Computed values

DFT-PBEsol predicts that Lu incorporated on the Sc sublattice (10-fold site) in Pd2Sc3 (space group R-3) (1 in every 18 substituted) has a substitution energy of 0.0 eV.
DFT-HSE06 predicts that B incorporated on the Se sublattice (3-fold site) in Mo3Se4 (space group R-3) (1 in every 16 substituted) (remark: doubtful: it includes the strain energy of another functional's geometry) has a substitution energy of 3.4 eV.
rVV10 predicts that I substituting for Se in Mo2SeTe3 (space group P2/m) (1 in 4) has a substitution energy of 1.0 eV.
r2SCAN+D3(BJ) gives Bi substituting for V (next to 6 Se) in Hf3V2Se9Te (space group P3m1) (1 in 6) a substitution energy of 1.5 eV.
DFT-r2SCAN predicts that Te incorporated on the S sublattice (6-fold site) in Nb3S4 (space group P63/m) (1 in every 16 substituted) has a substitution energy of 2.6 eV.
BEEF-vdW gives Al substituting for Hg in Ag2HgGeTe4 (space group I-4) (1 in 4) (remark: doubtful: it includes the strain energy of another functional's geometry) a substitution energy of -0.7 eV.
r2SCAN+SOC gives Re substituting for V in A15 V3Ge (space group Pm-3n) (1 in 24) a substitution energy of -0.3 eV.
DFT-r2SCAN predicts that Ga substituting for Ge (site 2 of 3) in Y2Pt3NiGe4 (space group C222) (1 in 12) has a substitution energy of -0.6 eV.
r2SCAN+D3(BJ)-ATM predicts that Sr incorporated on the Ba sublattice in ZrBaAs2O8 (space group C2/m) (1 in every 4 substituted) (remark: doubtful: it includes the strain energy of another functional's geometry) has a substitution energy of 0.3 eV.
DFT-HSE06 predicts that Cs incorporated on the Ba sublattice in W2BaO6 (space group C2/m) (1 in every 4 substituted) (remark: doubtful: it includes the strain energy of another functional's geometry) has a substitution energy of 5.2 eV.
DFT-PBEsol gives I incorporated on the Te sublattice (next to 6 Pb) in SnPb3Se2Te2 (space group R3m) (1 in every 8 substituted) a substitution energy of -0.1 eV.
DFT-r2SCAN predicts that Sn incorporated on the In sublattice in InScYN3 (space group Pmmn) (1 in every 8 substituted) has a substitution energy of 1.3 eV.
r2SCAN+rVV10 predicts that Ti incorporated on the As sublattice in NaFr2AsBr6 (space group Fm-3m) (1 in every 4 substituted) (remark: doubtful: the run may have ended in a false, metastable or unconverged electronic or spin state) has a substitution energy of -3.7 eV.
DFT-PBEsol gives Al incorporated on the Ni sublattice in Co2NiO4 (space group I41/amd) (1 in every 4 substituted) a substitution energy of -4.5 eV.
MACE-MPA-0 (machine-learned potential) gives Cu substituting for Fe in FeCo3Ga2 (space group P4/mmm) (1 in 4) a substitution energy of 0.7 eV.
DFT-r2SCAN predicts that Ag incorporated on the Ir sublattice (site 1 of 2) in Al2CuIr2MnZr2 (space group P-4m2) (1 in every 8 substituted) has a substitution energy of 2.6 eV.
optB88-vdW predicts that Li incorporated on the Nb sublattice in 1T-NbS2 (space group P-3m1) (1 in every 9 substituted) (remark: doubtful: it includes the strain energy of another functional's geometry) has a substitution energy of 1.2 eV.
MS-PBEl predicts that Si incorporated on the Ga sublattice (12-fold site) in Ga7Pt2Sc (space group Fmmm) (1 in every 21 substituted) (remark: doubtful: it includes the strain energy of another functional's geometry) has a substitution energy of 0.8 eV.
DFT-PBEsol predicts that Si incorporated on the Al sublattice in AlCo2Ge (space group Fm-3m) (1 in every 8 substituted) has a substitution energy of 0.2 eV.
PET-OMat-S (machine-learned potential) gives W incorporated on the vanadium sublattice in VTi4Ge3 (space group C2/c) (1 in every 4 substituted) a substitution energy of 0.4 eV.
DFT-HSE06 gives Fe substituting for Mg in LiNbO3-type MgTiO3 (space group R3c) (1 in 8) (remark: doubtful: it includes the strain energy of another functional's geometry) a substitution energy of 2.7 eV.
r2SCAN+SOC predicts that Pb incorporated on the Tl sublattice (site 1 of 2) in InTl2RbBr4 (space group P2/m) (1 in every 8 substituted) (remark: doubtful: it includes the strain energy of another functional's geometry) has a substitution energy of 1.4 eV.
AM05 predicts that Rh incorporated on the Cr sublattice in C11b AlCr2 (1 in every 18 substituted) (remark: doubtful: it includes the strain energy of another functional's geometry) has a substitution energy of -0.9 eV.
r2SCAN+SOC gives Zn incorporated on the Al sublattice in Al2IrO6 (space group P42/mnm) (1 in every 8 substituted) a substitution energy of 5.7 eV.